{"compound": "Ti₂AlN (titanium aluminum nitride)", "space_group": "No. 194", "system": "K replacing Al", "method": "RPBE on r2SCAN geometries", "remark": "not checked against measurements", "heat of solution of potassium (references: bulk K and bulk Al) [eV]": 5.51}
{"compound": "tungsten", "space_group": "No. 223", "system": "Cr in an interstitial position", "method": "PBEsol on r2SCAN geometries", "remark": "not checked against measurements", "heat of solution of Cr from bulk chromium [eV]": 5.63}
{"compound": "single Au impurity in carbon-doped silicon oxide (SiCOH) with 25% CH₂ bridging", "system": "-1 charge state, Fermi level at the middle of the gap, averaged over supercells using the most stable site in each", "method": "r2SCAN+rVV10 on r2SCAN geometries", "remark": "not checked against measurements; the glass is a bond-switching model", "insertion energy relative to bulk Au [eV]": 2.59, "solution energy relative to a free Au atom [eV]": -1.23}
{"compound": "molybdenum monocarbide", "space_group": "No. 187", "system": "Ag replacing Mo", "method": "PBEsol on r2SCAN geometries", "remark": "not checked against measurements", "heat of solution of silver (references: bulk Ag and bulk Mo) [eV]": 5.08}
{"compound": "nickel monoaluminide", "space_group": "No. 221", "system": "La replacing Ni, chemical potentials bounded by the elemental phases or spontaneous vacancy formation, competing compounds not considered", "method": "r²SCAN", "remark": "not checked against measurements; may not be converged with the cell's size", "heat of solution of bulk lanthanum at the Ni-rich limit [eV]": 6.20, "heat of solution of bulk lanthanum at the Al-rich limit [eV]": 5.15}
{"compound": "Ni2Si", "space_group": "Pnma", "system": "Fe on Si's site", "method": "r²SCAN", "remark": "not checked against measurements", "heat of solution of iron (references: bulk Fe and bulk Si) [eV]": 1.58}
{"compound": "tungsten mononitride", "space_group": "No. 221", "system": "Cl bound to the W vacancy, Cl in a W vacancy surrounded by 3 W and 7 N, N host atoms displaced from ideal sites, vacancy creation included, Cl supplied from Cl₂ gas, removed W to pure W", "method": "r²SCAN", "remark": "not checked against measurements", "heat of solution without zero-point correction [eV]": 3.04, "ZPE-corrected solution energy [eV]": 3.08}
{"compound": "TaN", "space_group": "P-6m2", "system": "interstitial Ge", "method": "PBEsol on r2SCAN geometries", "remark": "not checked against measurements; it pushes an atom of N off its site", "heat of solution of Ge from bulk germanium [eV]": 9.92}
{"compound": "single Rh interstitial in borosilicate glass containing four B per 15 Si atoms", "system": "-1 charge state, Fermi level at the middle of the gap, averaged over supercells using the most stable site in each", "method": "PBEsol on r2SCAN geometries", "remark": "not checked against measurements; the glass is a bond-switching model", "insertion energy relative to bulk Rh [eV]": 5.02, "solution energy relative to a free Rh atom [eV]": -1.66}
{"compound": "titanium carbide", "space_group": "No. 225", "system": "He in an interstitial position, minimum-energy configuration, He dissolved from the elemental gas", "method": "PBEsol on rescaled r2SCAN geometries", "remark": "not checked against measurements", "heat of solution without zero-point correction [eV]": 4.49, "solution energy including r2SCAN zero-point energy [eV]": 4.56}
{"compound": "amorphous-phase Hf₂Si₂O₅N₂", "system": "one triplet O2 molecule, site of lowest insertion energy in one supercell, nearest atom of the unperturbed glass 2.42 Å from its center, tightest contact O–Hf 2.28 Å", "method": "r2SCAN on r2SCAN+rVV10 geometries", "remark": "not checked against measurements; a learned potential made the glass; the search can miss sites where the gas takes an electron or reacts; the gas is partly an ion, which semilocal DFT favours; some of the gas's spin passes to the glass", "E_sol (vs. free gas, < 0 if bound) [eV]": -0.19}
{"compound": "interstitial Mn in organosilicate glass (SiCOH) with a CH3/Si ratio of 2/3", "system": "for q = 0, averaged over cells with only the lowest-energy site of each counted", "method": "r²SCAN", "remark": "not checked against measurements; the glass is a bond-switching model", "insertion energy relative to bulk Mn [eV]": 2.21, "solution energy relative to a free Mn atom [eV]": -1.02}
{"compound": "tungsten carbide", "space_group": "No. 187", "system": "F bound to the C vacancy, F with 6 W and 8 C neighbors, incl. vacancy formation, μ_F from HF with H₂ released, μ_C from pure C", "method": "PBEsol on rescaled r2SCAN geometries", "remark": "not checked against measurements", "heat of solution without zero-point correction [eV]": 3.66, "solution energy including r2SCAN zero-point energy [eV]": 3.61}
{"compound": "niobium nitride", "space_group": "No. 187", "system": "Os replacing N, chemical potentials bounded by the elemental phases or spontaneous vacancy formation, competing compounds not considered", "method": "PBEsol on r2SCAN geometries", "remark": "not checked against measurements; may not be converged with the cell's size", "heat of solution of bulk osmium at the Nb-rich limit [eV]": 8.47, "heat of solution of bulk osmium at the N-rich limit [eV]": 11.13}
{"compound": "amorphous-phase In₂O₃", "system": "one He atom, site of lowest insertion energy in one supercell, nearest atom of the unperturbed glass 2.41 Å from its center, tightest contact He–O 2.50 Å", "method": "r2SCAN+rVV10", "remark": "not checked against measurements; a learned potential made the glass", "E_sol (vs. free gas, < 0 if bound) [eV]": 0.19, "zero-point energy (ZPE) contribution to the energy of solution [eV]": 0.04}
{"compound": "amorphous-phase Sc₂O₃", "system": "one He atom, site of lowest insertion energy in one supercell, nearest atom of the unperturbed glass 2.08 Å from its center, tightest contact He–O 2.51 Å", "method": "rev-vdW-DF2 on r2SCAN+rVV10 geometries", "remark": "not checked against measurements; a learned potential made the glass; bonds of the glass change", "E_sol (vs. free gas, < 0 if bound) [eV]": 0.28}
{"compound": "one extra Ta atom in 7% F fluorosilicate glass (SiOF)", "system": "+1 charge state, Fermi level at the middle of the gap, averaged over supercells using the most stable site in each", "method": "r²SCAN", "remark": "not checked against measurements; the glass is a bond-switching model", "insertion energy relative to bulk Ta [eV]": 3.83, "solution energy relative to a free Ta atom [eV]": -4.08}
{"compound": "B-doped silica glass with B/Si = 4/15 (simulated as Si₃₀B₈O₇₂)", "system": "one HF molecule, site of lowest insertion energy in one supercell, nearest atom of the unperturbed glass 2.69 Å from its center, tightest contact H–O 1.75 Å", "method": "rev-vdW-DF2 on r2SCAN+rVV10 geometries", "remark": "not checked against measurements; the glass is a bond-switching model", "E_sol (vs. free gas, < 0 if bound) [eV]": -0.44}
{"compound": "Li_i in amorphous Ru₄₆W₂₈N₂₆", "system": "relaxed from the largest voids, site-averaged", "method": "PBEsol on r2SCAN geometries", "remark": "not checked against measurements; a learned potential made the glass; the glass settled further at some sites", "insertion energy relative to bulk Li [eV]": -0.93}
{"compound": "platinum dialuminide", "space_group": "No. 225", "system": "S bound to the Pt vacancy, S coordinated by 8 Al, vacancy formation energy included, S referenced to S₂ gas and removed Pt to elemental Pt", "method": "r2SCAN+rVV10 on rescaled r2SCAN geometries", "remark": "not checked against measurements", "heat of solution without zero-point correction [eV]": 0.43, "solution energy including r2SCAN zero-point energy [eV]": 0.44}
{"compound": "Ti₂CN", "space_group": "No. 141", "system": "Bi replacing Ti, alloy with an ordered atomic arrangement", "method": "r²SCAN", "remark": "not checked against measurements", "heat of solution of bismuth (references: bulk Bi and bulk Ti) [eV]": 9.65}
{"compound": "interstitial Ir atom in amorphous SiOC with 9% C and no H", "system": "+3 charge state, Fermi level at the middle of the gap, averaged over supercells using the most stable site in each", "method": "DD-PBE0 on r2SCAN geometries", "remark": "not checked against measurements; the glass is a bond-switching model", "solution energy relative to a free Ir atom [eV]": 1.95}
{"compound": "Pd2Si", "space_group": "P-62m", "system": "interstitial Os", "method": "PBEsol on r2SCAN geometries", "remark": "not checked against measurements; it pushes an atom of Pd off its site", "heat of solution of Os from bulk osmium [eV]": 2.09}
{"compound": "rhodium silicide", "space_group": "No. 62", "system": "Zn replacing Si", "method": "RPBE on r2SCAN geometries", "remark": "not checked against measurements", "heat of solution of zinc (references: bulk Zn and bulk Si) [eV]": 1.39}